{"compound": "chalcopyrite-type ZnSnSb2", "system": "[110] axis strained uniaxially by -1%", "method": "r²SCAN", "remark": "doubtful: the gap is so narrow that the bands may be crossed or inverted", "calculated bandgap energy [eV]": 0.1, "expt.": "unstrained ZnSnSb2 (chalcopyrite, I-42d): band gap = 0.4 eV (298 K)"}
{"compound": "Ba2CoIr3Cu2 intermetallic", "space_group": "Pm", "method": "PBEsol", "K_0 [GPa]": 89}
{"compound": "Pb5Se4Te", "space_group": "C2/m", "method": "GFN1-xTB (tight binding)", "K_0 [GPa]": 96}
{"compound": "silver iridium sulfide AgIrS2", "space_group": "P-3m1", "method": "PBEsol", "electron band mass [m_e]": 0.23}
{"compound": "Ta2V3 intermetallic", "space_group": "Fmmm", "system": "P = 4 GPa", "method": "rev-vdW-DF2", "density of states within about 0.2 eV of the Fermi energy [states/eV per atom]": 1.355}
{"compound": "Cs3PS3", "space_group": "R3m", "method": "PBEsol", "C33 [GPa]": 48.65, "C44 [GPa]": 8.22, "Voigt-Reuss-Hill Poisson ratio ν_VRH": 0.284, "isotropic aggregate V_P [km/s]": 2.566, "aggregate shear-wave velocity V_S [km/s]": 1.410, "θ_D from the mean sound velocity [K]": 146.3}
{"compound": "Zn2GeSiN4", "space_group": "I-42m", "method": "PET-OMat-S (machine-learned potential)", "K_0 [GPa]": 179}
{"compound": "Pb4GeS3Se2", "space_group": "I4mm", "method": "DD-r²SCANH", "calculated lowest direct band-gap energy E_dir [eV]": 1.083}
{"compound": "yttrium aluminum oxide YAlO3", "space_group": "Pmc21", "method": "r²SCAN", "minimum optical phonon frequency ω_min at the Γ point (imaginary modes negative) [cm-1]": 122.1, "direction-averaged lattice contribution to the thermal conductivity at 300 K [W/m-K]": 9.649, "κ_l,avg (300 K, no isotope scattering) [W/m-K]": 9.653, "expt.": "YAlO3 (orthorhombic, Pnma): thermal conductivity = 11 W/(m K)"}
{"compound": "GeSi2", "space_group": "P-3m1", "system": "biaxial ε_∥ = -3%, (0001) plane", "method": "HSE06", "calculated bandgap energy [eV]": 0.8}
{"compound": "barium strontium gallium germanide BaSrGaGe", "space_group": "Amm2", "method": "HSE12s", "average volume per atom [Å³ per atom]": 33}
{"compound": "magnesium cadmium mercury sulfide MgCd2HgS4", "space_group": "I-42m", "system": "biaxial ε_∥ = -1%, (001) plane", "method": "PBEsol", "calculated lowest direct band-gap energy E_dir [eV]": 1.132}
{"compound": "TiAg3 intermetallic", "space_group": "P63/mmc", "method": "HSE03", "net magnetization [Bohr magnetons per atom]": 0.5}
{"compound": "Li6OTe2", "space_group": "P-3m1", "method": "PBEsol+D4", "electron band mass [m_e]": 0.59}
{"compound": "BeAg2SnS4", "space_group": "I-42m", "method": "TPSS", "remark": "doubtful: it includes the strain energy of another functional's geometry", "E_form [eV atom⁻¹]": -0.4}
{"compound": "ScZrCu2 intermetallic", "space_group": "P4mm", "method": "LDA", "density of states within about 0.2 eV of the Fermi energy [states/eV per atom]": 0.830, "⟨v_F⟩ [10⁵ m/s]": 2.875}